Q: What does r2SCAN+U give for Mn3Au4O8 (No. 10) (remark: the magnetic order is undecided)?
A: The magnetic moment per atom is 0.0 Bohr magnetons per atom.